{"compound": "RuNi₂AgCu₄", "space_group": "R3̄m, rhombohedral", "method": "SevenNet-0 (machine-learned potential)", "frequency of the lowest Γ-point optical mode (negative values denote imaginary frequencies) [1/cm]": 61.01}
{"compound": "perovskite bismuth indate", "space_group": "Pna2₁, orthorhombic", "system": "under uniaxial strain of +0.8% in the [010] direction", "method": "PBEsol", "strain energy E_s [meV per atom]": 0.294, "uniaxial normal stress (compression negative) [GPa]": 0.985}
{"compound": "WTeO6", "space_group": "Cmmm", "system": "-0.8% biaxial strain in the (100) plane", "method": "PET-MAD-S 1.6 (machine-learned potential)", "volume [A^3/atom]": 15}
{"compound": "carbon diselenide", "space_group": "Pbcn, orthorhombic", "method": "HSE06+D3", "calculated lowest direct bandgap [eV]": 3.173, "harmonic average of the effective mass of holes over crystal directions [mₑ]": 0.958}
{"compound": "TiNbN₂", "space_group": "R3̄m, rhombohedral", "method": "MACE-MPA-0 (machine-learned potential)", "heat of formation [eV/atom]": -1.4}
{"compound": "MgCuPI", "space_group": "Pmm2, orthorhombic", "method": "WC", "calculated VBM–CBM gap [eV]": 0.0}
{"compound": "Au₃TaSe₄", "space_group": "Imm2, orthorhombic", "method": "PET-OMat-S (machine-learned potential)", "remark": "doubtful: it relaxed to a cell whose proportions differ from the given one's by over 8%", "volume [A^3/atom]": 36}
{"compound": "GaVO4", "space_group": "Pnc2", "method": "r2SCAN", "crystal density [g/cm³]": 5.215, "average nearest-neighbor distance ⟨d_NN⟩ [angstrom]": 1.801, "a-axis lattice constant [angstrom]": 4.782, "unit-cell parameter b [angstrom]": 4.414, "c lattice constant [angstrom]": 5.572, "average V-site bond length (6 nearest neighbors) [angstrom]": 1.913}
{"compound": "CrFe₅Tl₂", "space_group": "I4/mmm, tetragonal", "method": "PBEsol", "remark": "without LO-TO splitting", "highest optical phonon frequency at Γ [1/cm]": 270}
{"compound": "SbAs3Se6", "space_group": "P21/m", "system": "-1.6% uniaxial strain along [100]", "method": "rev-vdW-DF2", "calculated VBM–CBM gap [eV]": 0.4}
{"compound": "RhBiSe", "space_group": "P2₁3, cubic", "system": "external pressure of 1.5 GPa", "method": "HSE06", "volume [A^3/atom]": 21}
{"compound": "Ca₄RuO₆", "space_group": "R3̄c, rhombohedral", "system": "under uniaxial strain of -0.8% in the [0001] direction", "method": "MACE-MPA-0 (machine-learned potential)", "strain energy E_s [meV per atom]": 0.517, "uniaxial normal stress (compression negative) [GPa]": -1.578}